DFT results

Sr6As2NS (space group P21/c)
functional: r²SCAN+rVV10
resistivity times mean free path along worst axis: 191 ×10⁻¹⁶ Ω m²
spin polarisation of current: 29 %

LiMgCd6 (space group P-6m2)
functional: r²SCAN
computed band gap: 0.00 eV

Ta2RuPdSn2 (space group I-42d)
functional: r²SCAN
electron mass (in the ab plane): 0.76 m_e
electron mass (along c): 1.4 m_e

CaCu2GaF8 (space group C2/m)
functional: r²SCAN+U
volume: 12.7 Å³/atom

Mg4MnPt15 (space group P4/mmm)
functional: r²SCAN
mean Bader basin volume (Mg): 4.9 Å³
mean Bader basin volume (Mn): 9.5 Å³
mean Bader basin volume (Pt): 18.2 Å³

CaYPd2 (space group P4/mmm)
functional: r²SCAN
unscreened plasma energy of free electrons: 5.48 eV
least unscreened plasma energy over polarisations: 5.41 eV
lowest plasmon: 10.02 eV
plasmonic quality −ε1/ε2 at 633 nm: 1.1
sunlight absorbed by an opaque piece: 36 %
daylight through a 10 nm film: 48 %

ScPd2ZnGa2 (space group P-3m1)
functional: r²SCAN
shear modulus: 16.9 GPa
Young's modulus: 48.3 GPa
Poisson ratio: 0.43
density: 7.99 g/cm³
hydrostatic bulk modulus: 103 GPa
universal anisotropy index: 34

Rb4TiO4 (space group P-1)
functional: r²SCAN shifted to the HSE06 gap
onset of direct absorption at 1 per μm: 5.20 eV
computed onset above band gap: 0.89 eV
onset of direct absorption at 10 per μm: 6.11 eV
direct absorption at 589 nm: 0.00 per μm
efficiency of an ideal solar cell 0.5 μm thick by direct absorption: 0.0 %

Ti2CSe (space group P63/mmc)
functional: r²SCAN
remark: metallic, and in good metals electrons carry most of the heat
bulk over shear modulus: 1.38
longitudinal sound speed: 7.66 km/s
transverse sound speed: 4.65 km/s
mean sound speed: 5.14 km/s
Debye temperature: 644 K
minimum lattice thermal conductivity: 1.7 W/(m K)

Rb2MgPd2O6 (space group C2/m)
functional: r²SCAN
nearest neighbours (Pd–O): 2.03 Å
nearest neighbours (Mg–O): 2.09 Å
nearest neighbours (Rb–O): 2.80 Å

Sc6WTe2 (space group P-62m)
functional: r²SCAN
unscreened plasma energy of free electrons: 2.02 eV
least unscreened plasma energy over polarisations: 1.90 eV
lowest plasmon: 15.65 eV
sunlight absorbed by an opaque piece: 48 %
daylight through a 10 nm film: 29 %
width of hyperbolic range: 0.00 eV

CaYFe2O6 (space group Pmn21)
functional: r²SCAN+U
volume: 11.1 Å³/atom

InPaV2O8 (space group I-4)
functional: HSE06
computed least direct gap: 2.26 eV
computed band gap with spin-orbit coupling: 2.18 eV

Sn2Se2S (space group Immm)
functional: r²SCAN+rVV10
mean Bader charge (Sn): 1.19 e
mean Bader charge (Se): -0.74 e
mean Bader charge (S): -0.90 e

Ni6GaSn (space group P4/mmm)
functional: r²SCAN
shear modulus: 88.6 GPa
Young's modulus: 230 GPa
Poisson ratio: 0.30
density: 9.49 g/cm³
hydrostatic bulk modulus: 193 GPa
universal anisotropy index: 0.67

LiLaSbH (space group P4/nmm)
functional: r²SCAN
field gradient Vzz (Li): -0.037 ×10²¹ V/m²
field gradient's asymmetry (Li): 0.00
quadrupole coupling size (Li): 0.036 MHz
highest NQR line (Li): 0.018 MHz
field gradient Vzz (La): 7.72 ×10²¹ V/m²
field gradient's asymmetry (La): 0.00